## rhombohedral BaSrNF (space group R3m, rhombohedral)
PBEsol results
remark: doubtful
directional harmonic mean hole mass ⟨1/m$_h$*⟩⁻¹: 3.876 m₀

## cubic perovskite CaSnO3 (space group Pm-3m)
PBE results
remark: doubtful
directional harmonic mean hole mass ⟨1/m$_h$*⟩⁻¹: 1.040 m₀

## half-Heusler LiCdP (space group F-43m)
PBE+D3 results
directional harmonic mean hole mass ⟨1/m$_h$*⟩⁻¹: 0.167 m₀

## rhombohedral Ti$_4$Pt$_3$NiGe$_4$ (space group R3m, rhombohedral), +3% biaxial strain in the (0001) plane
PBEsol results
directional harmonic mean hole mass ⟨1/m$_h$*⟩⁻¹: 0.697 m₀
energy difference ΔE with respect to the unstrained lattice: 26.25 meV atom⁻¹
average of the two in-plane principal stresses (tension taken as positive): 8.241 GPa

## cubic CsRbPtI$_6$ (space group F-43m, cubic), -0.8% biaxial strain in the (111) plane
PBEsol results
remark: doubtful: the gap is so narrow that the bands may be inverted
directional harmonic mean hole mass ⟨1/m$_h$*⟩⁻¹: 0.724 m₀

## monoclinic Sn$_3$PtSe$_8$ (space group C2/m, monoclinic), +1% biaxial strain in the (001) plane
r2SCAN results
directional harmonic mean hole mass ⟨1/m$_h$*⟩⁻¹: 0.331 m₀

## κ-aluminum oxide, +1.2% biaxial strain in the (010) plane
r2SCAN results
directional harmonic mean hole mass ⟨1/m$_h$*⟩⁻¹: 2.757 m₀
energy difference ΔE with respect to the unstrained lattice: 3.063 meV atom⁻¹
average of the two in-plane principal stresses (tension taken as positive): 4.818 GPa

## orthorhombic Ba$_3$HfTi$_2$O$_9$ (space group Amm2, orthorhombic), -1.2% uniaxial strain along [001]
PBEsol results
remark: doubtful
directional harmonic mean hole mass ⟨1/m$_h$*⟩⁻¹: 1.291 m₀